Simulation summary

At the r2SCAN level, Mn_Ta in TaSi2 (P3_112, No. 151) (substitution level 1/9) shows a cell parameter a of 4.730 angstrom, a lattice constant c of 6.533 angstrom, a ⟨d⟩ from the doped site to its 10 NNs of 2.622 angstrom and a ΔV/V (per-atom volumes) of -2.140 %.
According to r2SCAN, a Ta2Al3(100) slab (Fdd2, No. 43) (6.8 Å thick film) has an average nearest-neighbor distance of 2.669 angstrom, a z_max − z_min of the slab's atomic positions of 6.049 angstrom and a shortest interatomic distance d_min of 2.562 angstrom.
At the r2SCAN+rVV10 level, Br_Se (next to 1 Cu and 2 Sc) in BaScCuSe3 (P2_1/m, No. 11) (substitution level 1/12) (remark: doubtful) shows a M_tot per cell of 0.185 μB and a maximum spin magnetic moment on a single atom of 0.045 μB.
According to HSE06, a Co8Ga(001) slab (I4/mmm, No. 139) (3.5 Å thick film) (remark: doubtful: the cells may be in different spin or electronic states, so their differences needn't come from the stated change) has a WF of 4.13 eV.